We ran DFT-LDA on WLiRbO4 (I-4, no. 82) and found that its conduction-band effective mass is 0.64 mₑ.